Calculated properties

low quartz (silicon dioxide), H_i-F_O complex, net spin 1 μB at charge -1 and 0 μB at charge -2 | HISS (remark: it has rearranged away from the named sites; one charge is never the lowest (negative U); the pair isn't bound at some charges; such values missed their lab check) | Franck–Condon shift d_FC in charge state -1, from the geometry of charge state -2: 1.92 eV | Franck–Condon shift d_FC in charge state -2, from the geometry of charge state -1: 2.26 eV
cubic indium sesquioxide, Te_O, net spin 0 μB at charge +2 and 1 μB at charge +1 | DD-r2SCAN (remark: one charge is never the lowest (negative U); such values missed their lab check) | Franck–Condon shift d_FC in charge state +2, from the geometry of charge state +1: 1.33 eV | Huang-Rhys parameter for charge state +2, from the relaxed geometry of charge state +1: 40 | effective phonon frequency ħΩ for charge state +2 in the +2/+1 configuration coordinate diagram: 30 meV | effective phonon frequency ħΩ for charge state +1 in the +2/+1 configuration coordinate diagram: 23 meV
rutile TiO2 in P42/mnm, Pt on Ti's site, net spin 1 μB at charge -1 and 0 μB at charge -2 | r²SCAN (remark: the spin is unsure; depends on the cell's size; such values missed their lab check) | Franck–Condon shift d_FC in charge state -1, from the geometry of charge state -2: 0.32 eV | Huang-Rhys parameter for charge state -1, from the relaxed geometry of charge state -2: 5.0 | effective phonon frequency ħΩ for charge state -1 in the -1/-2 configuration coordinate diagram: 27 meV | Franck–Condon shift d_FC in charge state -2, from the geometry of charge state -1: 0.30 eV | Huang-Rhys parameter for charge state -2, from the relaxed geometry of charge state -1: 4.4 | effective phonon frequency ħΩ for charge state -2 in the -1/-2 configuration coordinate diagram: 23 meV
monoclinic zirconium oxide in P21/c, Cd_Zr, net spin 2 μB at charge +2 and 1 μB at charge +1 | HISS (remark: the same atoms are lower as another defect; such values missed their lab check) | Franck–Condon shift d_FC in charge state +2, from the geometry of charge state +1: 1.33 eV | Huang-Rhys parameter for charge state +2, from the relaxed geometry of charge state +1: 37 | effective phonon frequency ħΩ for charge state +2 in the +2/+1 configuration coordinate diagram: 32 meV | Franck–Condon shift d_FC in charge state +1, from the geometry of charge state +2: 1.44 eV | Huang-Rhys parameter for charge state +1, from the relaxed geometry of charge state +2: 36 | effective phonon frequency ħΩ for charge state +1 in the +2/+1 configuration coordinate diagram: 35 meV